Simulation summary

In experiments on W2N (Fm-3m), the formation enthalpy is -71.9 kJ/mol, or -0.248 eV/atom. MACE-MPA-0 (machine-learned potential) gives W2N [P-31m] a formation energy per atom of -0.14 eV/atom.
HSE06 gives ZnAgSb [P63mc] (remark: doubtful: it includes the strain energy of another functional's geometry) a formation energy per atom of 0.09 eV/atom.